Computed values

Crystal & Space group & System & Method & Remark & Surface energy [J/m²] \\
\hline
(010)-oriented LiTmW$_2$O$_8$ surface & P2/c & - & DFT-r2SCAN & - & 0.60 \\
LaNbN2 & Pnma & (112) surface & DFT-r2SCAN & - & 1.37 \\
(01-12)-oriented V$_3$Ru$_4$Si surface & R-3m & - & DFT-r2SCAN & - & 2.70 \\
(311)-oriented eta-Nb$_4$Ni$_2$C surface & - & NM calculation & DFT-r2SCAN & - & 2.88 \\
Y3RuGe3 & C2/m & (20-1) surface & DFT-r2SCAN & - & 1.00 \\
BiGa15N16 & Im-3m & (110) surface & DFT-r2SCAN & - & 0.70 \\
(111)-oriented Ba$_2$Sn$_3$S$_8$ surface & C2/m & - & DFT-r2SCAN & - & 0.30 \\
CaTiMo(PO4)3 & R3c & (11-26) surface & r2SCAN+U & perhaps lowered by a distortion & 0.93 \\